formula  case  theory  isotropic ¹⁴N hyperfine coupling a [MHz]  axial ¹⁴N hyperfine coupling b (A∥ = a + 2b) [MHz]  quadrupole coupling eQVzz/h of ¹⁴N [MHz]  net spin on the atom (in its Voronoi cell) [electrons]
gallium nitride (GaN)  Rh-for-Ga substitution, charge -1, spin 3/2, about C3v symmetry, nucleus: N with 3 Ga at 1.90 Å and 1 Rh at 2.13 Å, 2.13 Å from the atom with the most spin, mean of 4 alike  DD-PBE0 on HSE06 geometries  7.80  1.79  -0.48  0.168